[DFT (r2SCAN)] NdCdPO (R3̄m): Nd 5d PDOS per atom integrated over occupied states = 1.5, occupied Nd 5d band centre relative to the VBM = -3.94 eV, Cd 4d PDOS per atom integrated over occupied states = 10, occupied Cd 4d band centre relative to the VBM = -8.89 eV, P 3p PDOS per atom integrated over occupied states = 4.5, occupied P 3p band centre relative to the VBM = -2.43 eV
[DFT (r2SCAN)] La₈Au₂Al (Imm2): Al 3p PDOS per atom integrated over occupied states = 2.1, Al 3p-band center vs. EF (occupied states) = -1.37 eV
[r²SCAN+rVV10] C₅H₅BrClN (Pca2₁): C 2p PDOS per atom integrated over occupied states = 2.8, occupied C 2p band centre relative to the VBM = -5.16 eV, H 1s PDOS per atom integrated over occupied states = 0.6, occupied H 1s band centre relative to the VBM = -6.12 eV, N 2p PDOS per atom integrated over occupied states = 3.5, occupied N 2p band centre relative to the VBM = -6.78 eV
[DFT (r2SCAN)] Nb2Se3 (C2/m): Nb 4d PDOS per atom integrated over occupied states = 4.2, Nb 4d-band center vs. EF (occupied states) = -2.78 eV, Se 4p PDOS per atom integrated over occupied states = 4.3, Se 4p-band center vs. EF (occupied states) = -3.76 eV
[DFT (r2SCAN)] YScGa (P6̄2m): Ga 4p PDOS per atom integrated over occupied states = 2.8, Ga 4p-band center vs. EF (occupied states) = -1.42 eV
[DFT (r2SCAN)] MnCuAu₂ (Fm3̄m): Mn 3d PDOS per atom integrated over occupied states = 5.5, Mn 3d-band center vs. EF (occupied states) = -3.49 eV, Cu 3d PDOS per atom integrated over occupied states = 9.8, Cu 3d-band center vs. EF (occupied states) = -2.54 eV, Au 5d PDOS per atom integrated over occupied states = 9.7, Au 5d-band center vs. EF (occupied states) = -5.00 eV
[DFT (r2SCAN)] Sc₃ZrS₄ (P2/c): Sc 3d PDOS per atom integrated over occupied states = 2.0, Sc 3d-band center vs. EF (occupied states) = -3.74 eV, Zr 4d PDOS per atom integrated over occupied states = 3.3, Zr 4d-band center vs. EF (occupied states) = -3.51 eV, S 3p PDOS per atom integrated over occupied states = 4.7, S 3p-band center vs. EF (occupied states) = -5.81 eV
[DFT (r2SCAN)] EuAg₄In₈ (I4/mmm): In 5s PDOS per atom integrated over occupied states = 1.2, In 5s-band center vs. EF (occupied states) = -5.56 eV, In 5p PDOS per atom integrated over occupied states = 2.1, In 5p-band center vs. EF (occupied states) = -3.54 eV
[r²SCAN+rVV10] Ba₅LaTe₆ (C2/m): Ba 5p PDOS per atom integrated over occupied states = 6.0, Ba 5p-band center vs. EF (occupied states) = -14.64 eV, La 5d PDOS per atom integrated over occupied states = 2.0, La 4f PDOS per atom integrated over occupied states = 0.2, La 4f-band center vs. EF (occupied states) = -2.85 eV, Te 5s PDOS per atom integrated over occupied states = 1.8
[r²SCAN+rVV10] C₂H₈Cl₃MnN (P2₁/c): C 2p PDOS per atom integrated over occupied states = 3.1, occupied C 2p band centre relative to the VBM = -5.59 eV, Cl 3p PDOS per atom integrated over occupied states = 5.7, occupied Cl 3p band centre relative to the VBM = -2.63 eV
[DFT (r2SCAN)] Sr₃Pt₂ (R3̄): Pt 5d PDOS per atom integrated over occupied states = 9.6, Pt 5d-band center vs. EF (occupied states) = -2.66 eV
[DFT (r2SCAN)] Sr₅Ga₂Sn₅ (C2/m): Sn 5p PDOS per atom integrated over occupied states = 3.4, Sn 5p-band center vs. EF (occupied states) = -1.77 eV
[r²SCAN+rVV10] YbSc₂Bi (Cmcm): Yb 5d PDOS per atom integrated over occupied states = 1.7, Yb 4f PDOS per atom integrated over occupied states = 13.8, Yb 4f-band center vs. EF (occupied states) = -0.26 eV, Sc 3d PDOS per atom integrated over occupied states = 1.8, Sc 3d-band center vs. EF (occupied states) = -1.06 eV, Bi 6s PDOS per atom integrated over occupied states = 1.5
[DFT (r2SCAN)] MgAu₆Ge (I4/mmm): Au 5d PDOS per atom integrated over occupied states = 9.7, Au 5d-band center vs. EF (occupied states) = -4.45 eV, Ge 4s PDOS per atom integrated over occupied states = 1.9, Ge 4s-band center vs. EF (occupied states) = -7.84 eV, Ge 4p PDOS per atom integrated over occupied states = 2.9, Ge 4p-band center vs. EF (occupied states) = -4.10 eV
[DFT (r2SCAN)] CsAc(SeO₄)₂ (P3̄): Se 4p PDOS per atom integrated over occupied states = 1.4, occupied Se 4p band centre relative to the VBM = -4.88 eV, O 2p PDOS per atom integrated over occupied states = 4.8, occupied O 2p band centre relative to the VBM = -1.76 eV
[DFT (r2SCAN)] YNi2CuGa4 (R-3m): Y 4d PDOS per atom integrated over occupied states = 2.1, Y 4d-band center vs. EF (occupied states) = -2.17 eV, Ni 3d PDOS per atom integrated over occupied states = 8.9, Ni 3d-band center vs. EF (occupied states) = -1.95 eV, Cu 3d PDOS per atom integrated over occupied states = 9.7, Cu 3d-band center vs. EF (occupied states) = -3.88 eV
[DFT (r2SCAN)] Li2ZnGe (F-43m): Zn 3d PDOS per atom integrated over occupied states = 10, occupied Zn 3d band centre relative to the VBM = -8.40 eV, Ge 4s PDOS per atom integrated over occupied states = 1.6, occupied Ge 4s band centre relative to the VBM = -9.43 eV, Ge 4p PDOS per atom integrated over occupied states = 4.3, occupied Ge 4p band centre relative to the VBM = -3.43 eV
[DFT (r2SCAN)] Sc₆PdIn₃ (P2₁/m): Sc 3d PDOS per atom integrated over occupied states = 1.8, Sc 3d-band center vs. EF (occupied states) = -1.41 eV, Pd 4d PDOS per atom integrated over occupied states = 9.2, Pd 4d-band center vs. EF (occupied states) = -3.56 eV, In 5s PDOS per atom integrated over occupied states = 1.2, In 5s-band center vs. EF (occupied states) = -5.86 eV
[DFT (r2SCAN)] Y2CoIrGa4 (Amm2): Ga 4s PDOS per atom integrated over occupied states = 1.1, Ga 4s-band center vs. EF (occupied states) = -6.68 eV, Ga 4p PDOS per atom integrated over occupied states = 2.2, Ga 4p-band center vs. EF (occupied states) = -2.97 eV
[DFT (r2SCAN)] TiVGa₂ (P4/mmm): Ga 4p PDOS per atom integrated over occupied states = 2.4, Ga 4p-band center vs. EF (occupied states) = -3.60 eV
[r²SCAN+rVV10] C₈H₈Br₂N₂OSTe (P1̄): S 3p PDOS per atom integrated over occupied states = 2.7, occupied S 3p band centre relative to the VBM = -4.90 eV, Br 4p PDOS per atom integrated over occupied states = 5.0, occupied Br 4p band centre relative to the VBM = -2.82 eV
[DFT (r2SCAN)] LaYSeS (R3m): S 3p PDOS per atom integrated over occupied states = 4.5, S 3p-band center vs. EF (occupied states) = -5.23 eV
[DFT (r2SCAN)] YAgPb (P-62m): Y 4d PDOS per atom integrated over occupied states = 2.0, Y 4d-band center vs. EF (occupied states) = -2.25 eV, Ag 4d PDOS per atom integrated over occupied states = 9.8, Ag 4d-band center vs. EF (occupied states) = -5.16 eV, Pb 6s PDOS per atom integrated over occupied states = 1.5, Pb 6s-band center vs. EF (occupied states) = -9.40 eV
[DFT (r2SCAN)] Ca₂NiRhGa (Imm2): Ga 4p PDOS per atom integrated over occupied states = 2.6, Ga 4p-band center vs. EF (occupied states) = -2.74 eV
[DFT (r2SCAN)] CaLaNi₄Ge₂ (P6̄m2): Ge 4s PDOS per atom integrated over occupied states = 1.5, Ge 4s-band center vs. EF (occupied states) = -9.50 eV, Ge 4p PDOS per atom integrated over occupied states = 3.4, Ge 4p-band center vs. EF (occupied states) = -3.50 eV
[DFT (r2SCAN)] Co3NiAs4 (Pm): Co 3d PDOS per atom integrated over occupied states = 7.9, Co 3d-band center vs. EF (occupied states) = -2.25 eV, Ni 3d PDOS per atom integrated over occupied states = 8.8, Ni 3d-band center vs. EF (occupied states) = -2.68 eV, As 4s PDOS per atom integrated over occupied states = 1.7, As 4s-band center vs. EF (occupied states) = -12.09 eV
[DFT (r2SCAN)] Am(BH₄)₂ (Fdd2): Am 6d PDOS per atom integrated over occupied states = 1.2, occupied Am 6d band centre relative to the VBM = -6.72 eV, Am 5f PDOS per atom integrated over occupied states = 6.9, occupied Am 5f band centre relative to the VBM = -0.39 eV, B 2p PDOS per atom integrated over occupied states = 2.6, occupied B 2p band centre relative to the VBM = -5.46 eV
[r²SCAN+rVV10] La4GaSbO (Cmcm): La 5d PDOS per atom integrated over occupied states = 1.9, La 5d-band center vs. EF (occupied states) = -2.03 eV, La 4f PDOS per atom integrated over occupied states = 0.2, La 4f-band center vs. EF (occupied states) = -2.17 eV, Ga 4s PDOS per atom integrated over occupied states = 1.2, Ga 4s-band center vs. EF (occupied states) = -5.70 eV
[DFT (r2SCAN)] ScOsGe (P-62m): Sc 3d PDOS per atom integrated over occupied states = 1.9, Sc 3d-band center vs. EF (occupied states) = -2.60 eV, Os 5d PDOS per atom integrated over occupied states = 7.2, Os 5d-band center vs. EF (occupied states) = -2.81 eV, Ge 4s PDOS per atom integrated over occupied states = 1.3, Ge 4s-band center vs. EF (occupied states) = -9.82 eV
[DFT (r2SCAN)] Hf₂Zr₃Zn₃ (Immm): Hf 5d PDOS per atom integrated over occupied states = 3.2, Hf 5d-band center vs. EF (occupied states) = -1.86 eV, Zr 4d PDOS per atom integrated over occupied states = 3.4, Zr 4d-band center vs. EF (occupied states) = -1.70 eV, Zn 3d PDOS per atom integrated over occupied states = 9.9, Zn 3d-band center vs. EF (occupied states) = -7.37 eV
[DFT (r2SCAN)] LaRh₂Pt (R3̄m): La 5d PDOS per atom integrated over occupied states = 2.1, La 5d-band center vs. EF (occupied states) = -2.71 eV, La 4f PDOS per atom integrated over occupied states = 0.2, La 4f-band center vs. EF (occupied states) = -1.89 eV, Rh 4d PDOS per atom integrated over occupied states = 8.2, Rh 4d-band center vs. EF (occupied states) = -2.35 eV
[DFT (r2SCAN)] LaRuB2 (Cmcm): La 5d PDOS per atom integrated over occupied states = 2.2, La 5d-band center vs. EF (occupied states) = -2.02 eV, La 4f PDOS per atom integrated over occupied states = 0.2, La 4f-band center vs. EF (occupied states) = -1.40 eV, Ru 4d PDOS per atom integrated over occupied states = 7.1, Ru 4d-band center vs. EF (occupied states) = -2.89 eV